Computed values

Q: What does DFT (r2SCAN) give for Ni-site Ge (Ge(Ni)) in L12 PtNi3 (1 in 24)?
A: The lattice constant a is 3.632 Å, the mean distance from the doped site to its 12 nearest neighbours is 2.592 Å and the change in volume per atom is 0.811 %.